First-principles data

Fm3̄m Pt(111)/C2/m AlNbO₄(201̄) Schottky contact, coincidence cell 3; r²SCAN+rVV10 with HSE06 band edges (remark: this method failed a lab check: a barrier's change between two metals on one substrate); Schottky barrier height for electrons 2.82 eV; Schottky barrier height for holes 2.29 eV
Im3̄m Ta(110)/Fm3̄m CaF₂(111) Schottky contact; r²SCAN+rVV10 with HSE06 band edges (remark: this method failed a lab check: a barrier's change between two metals on one substrate); Schottky barrier height for electrons 2.92 eV; Schottky barrier height for holes 6.58 eV
Pnma Ni₂Si(001)/Pnma MoO₃(100) Schottky contact; r²SCAN+rVV10 with HSE06 band edges (remark: this method failed a lab check: a barrier's change between two metals on one substrate); Schottky barrier height for electrons 0.182 eV; Schottky barrier height for holes 3.02 eV
Pm3̄m TiRu(100)/Immm Sr₂PdO₃(001) Schottky contact; r²SCAN+rVV10 with HSE06 band edges (remark: this method failed a lab check: a barrier's change between two metals on one substrate); Schottky barrier height for electrons 0.982 eV; Schottky barrier height for holes 1.05 eV
P4/mmm FePt(101)/P6₃mc BeO(0001)A Schottky contact; r²SCAN+rVV10 with HSE06 band edges (remark: this method failed a lab check: a barrier's change between two metals on one substrate); Schottky barrier height for electrons 4.90 eV; Schottky barrier height for holes 4.70 eV
TaSi₂/InGaAs₂(001) interface; r²SCAN with HSE06 band edges (remark: this method failed a lab check: a barrier's change between two contacts on one III–V crystal; this method failed a lab check: a barrier's change between two nitrides or other such compounds on Si or Ge); Schottky barrier height for electrons -0.105 eV; Schottky barrier height for holes 0.624 eV
Fm3̄m ThGe(100)/I4₁/amd ZrSiO₄(110) Schottky contact; r²SCAN+rVV10 with HSE06 band edges (remark: this method failed a lab check: a barrier's change between two metals on one substrate); Schottky barrier height for electrons 1.41 eV; Schottky barrier height for holes 5.08 eV
P63/mmc Ti(0001) on Pnma Ca2Sn(100); r²SCAN+rVV10 with HSE06 band edges (remark: this method failed a lab check: a barrier's change between two metals on one substrate); Schottky barrier height for electrons 0.0973 eV; Schottky barrier height for holes 0.282 eV
I4/m Nb₅Se₄(110)/I4/mmm Li₂CN₂(100) Schottky contact; r²SCAN+rVV10 with HSE06 band edges (remark: this method failed a lab check: a barrier's change between two metals on one substrate); Schottky barrier height for electrons 2.22 eV; Schottky barrier height for holes 2.69 eV
P4/mmm FePt(001) on Pnnm RuP2(101); r²SCAN+rVV10 with HSE06 band edges (remark: this method failed a lab check: a barrier's change between two metals on one substrate); Schottky barrier height for electrons 0.414 eV; Schottky barrier height for holes 0.632 eV
P6₃/mmc Ti₂AlN(0001)/Fd3̄m C(111) Schottky contact; r²SCAN+rVV10 with HSE06 band edges (remark: this method failed a lab check: a barrier's change between two metals on one substrate); Schottky barrier height for electrons 4.31 eV; Schottky barrier height for holes 0.991 eV
P6/mmm SrPd5(11-21) on Pnma Mg2SiO4(010); r²SCAN+rVV10 with HSE06 band edges (remark: this method failed a lab check: a barrier's change between two metals on one substrate); Schottky barrier height for electrons 3.36 eV; Schottky barrier height for holes 3.42 eV
Pm-3m HoMg(111) on P-3m1 SrZn2P2(0001); r²SCAN+rVV10 with HSE06 band edges (remark: this method failed a lab check: a barrier's change between two metals on one substrate; 4f levels left out); Schottky barrier height for electrons 0.746 eV; Schottky barrier height for holes 0.699 eV
Nb₃Ge/Si(110) interface; r²SCAN with HSE06 band edges; Schottky barrier height for electrons 0.473 eV; Schottky barrier height for holes 0.646 eV
Imm2 Cu2GeTe3(121) on Pnma YScO3(110); r²SCAN+rVV10 with HSE06 band edges (remark: this method failed a lab check: a barrier's change between two metals on one substrate); Schottky barrier height for electrons 3.37 eV; Schottky barrier height for holes 2.93 eV
Ru/Ga₂AsP(110) interface; r²SCAN with HSE06 band edges (remark: this method failed a lab check: a barrier's change between two contacts on one III–V crystal; this method failed a lab check: a barrier's change between two nitrides or other such compounds on Si or Ge); Schottky barrier height for electrons 0.886 eV; Schottky barrier height for holes 0.921 eV
R3̄m Bi₃Se₄(0001)/P4/nmm BaHBr(001) Schottky contact; r²SCAN+rVV10 with HSE06 band edges (remark: this method failed a lab check: a barrier's change between two metals on one substrate); Schottky barrier height for electrons 2.91 eV; Schottky barrier height for holes 1.16 eV
film of a-Ti₀.₇Ta₀.₃O₂.₁₅ on 4H-SiC; r²SCAN with hybrid band edges (remark: a learned potential made the glass; this method failed a lab check: barrier for electrons); conduction band offset (barrier for electrons) -0.268 eV
Y on Si(110); r²SCAN with HSE06 band edges; Schottky barrier height for electrons 0.289 eV; Schottky barrier height for holes 0.830 eV [experiment: Y on Si: Schottky barrier for electrons 0.4 eV (n-type), Schottky barrier for holes 0.68 eV ((100) face, p-type, polycrystalline contact, I-V)]
P6/mmm YSi₂(112̄0)/I4̄2d AgInS₂(101) Schottky contact; r²SCAN+rVV10 with HSE06 band edges (remark: this method failed a lab check: a barrier's change between two metals on one substrate); Schottky barrier height for electrons 0.00334 eV; Schottky barrier height for holes 1.45 eV
P42/mnm IrO2(110) on I41/amd Mg2NF(001); r²SCAN+rVV10 with HSE06 band edges (remark: this method failed a lab check: a barrier's change between two metals on one substrate); Schottky barrier height for electrons 2.74 eV; Schottky barrier height for holes 0.937 eV
1L-PtS₂ contacted by RuAl(110); r²SCAN+rVV10 with HSE06 band edges (remark: the sheet didn't stay whole; this method failed a lab check: a barrier's change between two contacts, against spectra); Schottky barrier height for electrons 1.16 eV; Schottky barrier height for holes 1.49 eV
Pnma SrRuO3(010) on Imma SiB3(110); r²SCAN+rVV10 with HSE06 band edges (remark: this method failed a lab check: a barrier's change between two metals on one substrate); Schottky barrier height for electrons 1.22 eV; Schottky barrier height for holes 0.969 eV
Fm3̄m CoSi₂(110)/Cmcm NaAlF₄(010) Schottky contact; r²SCAN+rVV10 with HSE06 band edges (remark: this method failed a lab check: a barrier's change between two metals on one substrate); Schottky barrier height for electrons 3.56 eV; Schottky barrier height for holes 5.73 eV
Pnma FeB(110)/Pna2₁ BiInO₃(010) Schottky contact; r²SCAN+rVV10 with HSE06 band edges (remark: this method failed a lab check: a barrier's change between two metals on one substrate); Schottky barrier height for electrons 1.03 eV; Schottky barrier height for holes 2.81 eV
Pm3̄m ThTe(110)/Pnma K₂SO₄(001) Schottky contact; r²SCAN+rVV10 with HSE06 band edges (remark: this method failed a lab check: a barrier's change between two metals on one substrate); Schottky barrier height for electrons 0.847 eV; Schottky barrier height for holes 6.74 eV
Pt(111)/BaO(110) (rock salt type) interface; r²SCAN+rVV10 with HSE06 band edges; Schottky barrier height for electrons 1.45 eV
Cmcm YSi(010)/P4₂/mnm MgTa₂O₆(101) Schottky contact; r²SCAN+rVV10 with HSE06 band edges (remark: this method failed a lab check: a barrier's change between two metals on one substrate); Schottky barrier height for electrons 0.487 eV; Schottky barrier height for holes 3.96 eV
Pm3̄m NiAl(110)/Ia3̄ La₂O₃(110) Schottky contact; r²SCAN+rVV10 with HSE06 band edges (remark: this method failed a lab check: a barrier's change between two metals on one substrate); Schottky barrier height for electrons 1.15 eV; Schottky barrier height for holes 3.76 eV
P6̄m2 WC(101̄0)/P3̄m1 Ge₂Sb₂Te₅(0001) Schottky contact, coincidence cell 2; r²SCAN+rVV10 with HSE06 band edges (remark: this method failed a lab check: a barrier's change between two metals on one substrate); Schottky barrier height for electrons 0.121 eV; Schottky barrier height for holes 0.212 eV
Pm3̄m ZrRh₃(111)/I4₁/amd BaCu₂O₂(100) Schottky contact; r²SCAN+rVV10 with HSE06 band edges (remark: this method failed a lab check: a barrier's change between two metals on one substrate); Schottky barrier height for electrons 0.512 eV; Schottky barrier height for holes 2.07 eV
Fm3̄m ZrC(100)/P6₃/mmc BaAgP(0001) Schottky contact; r²SCAN+rVV10 with HSE06 band edges (remark: this method failed a lab check: a barrier's change between two metals on one substrate); Schottky barrier height for electrons 0.930 eV; Schottky barrier height for holes -0.195 eV